Computed values

| Formula | Symmetry | Functional | Result |
|---|---|---|---|
| PbHgSSe | P4/mmm | DFT-r2SCAN | DOS near EF (about ±0.2 eV) 0.243 states/eV per atom; mean magnitude of the group velocity on the Fermi surface 6.373 10⁵ m/s |
| TaW2N3 | R32 | DFT-PBEsol | DOS near EF (about ±0.2 eV) 0.440 states/eV per atom |